Simulation summary

compound & symmetry & system & theory & remark & surface energy per unit area [J m⁻²] \\
\hline
TiWNi2 & P4/mmm & (110) surface, 7.5 Å film & DFT (PBE) & doubtful: it includes the strain energy of another functional's geometry & 2.5 \\
AlSb(110) surface & - & film thickness 8.7 Å & PET-OMat-S (machine-learned potential) & - & 0.5 \\